Task: estimate the PBEsol result for Cd2PI (R3m).
Answer: formation energy -0.26 eV per atom

Task: estimate the PBE+D3 result for ilmenite-type ZnGeO3 (remark: doubtful: it includes the strain energy of another functional's geometry).
Answer: formation energy -1.65 eV per atom

Q: What does MACE-MPA-0 (machine-learned potential) give for Zr6FeTe2 (P-62m)?
A: The formation energy is -0.54 eV per atom.

Task: estimate the PET-MAD-S 1.6+D3(BJ) (machine-learned potential) result for a two-dimensional crystal of Sn2SSe3 (Pm) (thickness 1 layer).
Answer: formation energy -0.39 eV per atom

Q: What does SevenNet-0+D3(BJ) (machine-learned potential) give for Mg2ClBr3 (P2/m)?
A: The formation energy is -1.83 eV per atom.

Q: What does r²SCAN give for Si4GeCSn2 (Cm)?
A: The formation energy is 0.29 eV per atom.

Task: estimate the vdW-DF-C09 result for BaSrZrTiO6 (Pmm2).
Answer: formation energy -3.61 eV per atom

Task: estimate the PBEsol result for Ti3NbCN3 (Cm).
Answer: formation energy -1.55 eV per atom